Q: What does r²SCAN on HSE06 geometries give for a defect pair of a strontium-on-hafnium substitution and an oxygen monovacancy (Sr_Hf–V_O) in o-HfO₂ (space group Pca2₁, No. 29) (charge +1, spin 1/2, on the O site with 3 Hf at a mean 2.10 Å, about C1 symmetry, nucleus: Hf with 7 O at 2.07 to 2.23 Å, 2.07 Å from the atom with the most spin) (remark: this charge is never the stable one; the electron may be partly the host's own)?
A: The net spin on the atom (in its Voronoi cell) is -0.006 electrons.

Q: What does HSE06 give for a defect pair of a carbon-on-silicon antisite and a silicon monovacancy (C_Si–V_Si) in β-SiC (3C polytype, charge -1, spin 3/2, about Cs symmetry, nucleus: Si with 4 C at 1.83 to 1.91 Å, 5.13 Å from the atom with the most spin)?
A: The net spin on the atom (in its Voronoi cell) is 0.005 electrons, the net s spin on the atom (in its PAW sphere) is -0.003 electrons, the net p spin on the atom (in its PAW sphere) is -0.006 electrons and the net d spin on the atom (in its PAW sphere) is 0.008 electrons.